the reaction SiH2I2* → SiHI2* + H* on Si-terminated C54-TiSi2(111) precovered with 10.3 Cl per nm², 1.36 nm² cell
functional: rev-vdW-DF2
remark: the layer has a lower arrangement that the search missed; the surface itself rearranges; counts from the reactant's rearranged layer; may include a further rebuilding of the surface; the barrier may be too low, as DFT didn't follow the whole path
dTS(Si-H), breaking bond: 2.35 Å
rigid-slab imaginary frequency at the first-order saddle point, given as a positive number: 654 1/cm
Bader charge on the adsorbate in the transition state (net): -0.50 e
ZPE(TS) − ZPE(reactant state): -0.09 eV